First-principles data

## La-doped HfO2/SiO2 dielectric stack on the (001) surface of silicon, model's 5 Hf atoms bonded to five O in the amorphous HfO2 in a stack
PBEsol on HSE06 geometries results
remark: atoms' shifts narrowly missed their lab check; one small model of the interface; the frozen core made Hf's shifts 21% too large in test molecules
mean initial-state Hf 4f BE shift vs. the mean line inside the a-HfO2: -0.14 eV
lowest initial-state shift ΔEB of the Hf 4f level relative to its mean in the interior of the amorphous HfO2: -0.46 eV
highest initial-state Hf 4f CLS from the average line in the interior of the amorphous HfO2: 0.11 eV